Calculated properties

| compound | symmetry | functional | density [g/cc] | formation energy ΔEcp relative to the most competing phases [meV per atom] | atomization energy per atom [eV/atom] | Fermi-level density of states [per eV per atom] |
|---|---|---|---|---|---|---|
| rhombohedral Al7Ag2Ca3 | R-3m, #166 | PBE | 3.54 | -15 | 3.22 | 0.42 |